DFT results

[r²SCAN-D4//ωB97X-D3(BJ)] gas-phase dissociative electron attachment e⁻ + BMe2(AsH3) → BMe(AsH3) + CH3⁻ (remark: not checked against measurements; a ground state's spin is unsure; the neutral has a lower form): thermochemical threshold Eth(0 K) = 3.93 eV
[B2GP-PLYP-D3(BJ)//ωB97X-D3(BJ)] the gas-phase ion-pair formation e⁻ + Sb(CF3)3 → Sb(CF3)2⁻ + CF3⁺ + e⁻ (remark: not checked against measurements): thermochemical threshold Eth(0 K) = 8.89 eV
[ωB97M-V//ωB97X-D3(BJ)] dissociative electron attachment to gas-phase GaH3 yielding H⁻ and GaH2 (remark: not checked against measurements): thermochemical threshold Eth(0 K) = 2.64 eV
[PBE0-D3(BJ)//ωB97X-D3(BJ)] gas-phase dissociative electron attachment e⁻ + BMe2Et → BMeEt⁻ + CH3 (remark: not checked against measurements): thermochemical threshold Eth(0 K) = 4.28 eV
[ωB97M-V//ωB97X-D3(BJ)] e + AlHI2 → I + AlHI+ + 2e (dissociative ionization, gas phase) (remark: not checked against measurements): thermochemical threshold Eth(0 K) = 10.50 eV
[CCSD(T)//ωB97X-D3(BJ)] the gas-phase dissociative electron attachment e⁻ + MnO(OH) → Mn(OH) + O⁻ (remark: not checked against measurements): thermochemical threshold Eth(0 K) = 2.70 eV
[ωB97M-V//ωB97X-D3(BJ)] gas-phase dissociative electron attachment e⁻ + HfMe → Hf + CH3⁻ (remark: not checked against measurements; an atom's spin-orbit lowering may be too small): thermochemical threshold Eth(0 K) = 2.92 eV
[r²SCAN-D4//ωB97X-D3(BJ)] dissociative ionization of gaseous Ni(CO)2(OH2) by electron impact to give Ni(CO)(OH2) + CO⁺ + 2 e⁻ (remark: not checked against measurements): thermochemical threshold Eth(0 K) = 15.48 eV
[CCSD(T)//ωB97X-D3(BJ)] the gas-phase dissociative electron attachment e⁻ + AsO2Br → AsOBr + O⁻ (remark: not checked against measurements): thermochemical threshold Eth(0 K) = 1.56 eV
[CCSD(T)//ωB97X-D3(BJ)] the gas-phase dissociative ionization e⁻ + BMe2(NH3) → BMe(NH3)⁺ + CH3 + 2 e⁻ (remark: not checked against measurements): thermochemical threshold Eth(0 K) = 9.52 eV
[CCSD(T)//ωB97X-D3(BJ)] dissociative electron attachment to gas-phase InH3 yielding InH2⁻ + H (remark: not checked against measurements): thermochemical threshold Eth(0 K) = 1.63 eV
[PBE0-D3(BJ)//ωB97X-D3(BJ)] dissociative electron attachment to gas-phase AlCl2(AsH3) yielding Cl⁻ and AlCl(AsH3) (remark: not checked against measurements): thermochemical threshold Eth(0 K) = -0.06 eV
[PBE0-D3(BJ)//ωB97X-D3(BJ)] dipolar dissociation (DD) channel e⁻ + TiF3 → F⁻ + [TiF2]⁺ + e⁻ (gas phase) (remark: not checked against measurements): thermochemical threshold Eth(0 K) = 10.88 eV
[B2GP-PLYP-D3(BJ)//ωB97X-D3(BJ)] gas-phase dissociative ionization e⁻ + InMe(OSiH3) → InMe + SiH3O⁺ (rearranged) + 2 e⁻ (remark: not checked against measurements): thermochemical threshold Eth(0 K) = 8.92 eV
[CCSD(T)//ωB97X-D3(BJ)] dipolar dissociation (DD) channel e⁻ + SiFBrI2 → I⁻ + [SiFBrI]⁺ + e⁻ (gas phase) (remark: not checked against measurements): thermochemical threshold Eth(0 K) = 7.75 eV
[CCSD(T)//ωB97X-D3(BJ)] dipolar dissociation (DD) channel e⁻ + GaH(OH)2 → H⁻ + [Ga(OH)2]⁺ + e⁻ (gas phase) (remark: not checked against measurements): thermochemical threshold Eth(0 K) = 10.48 eV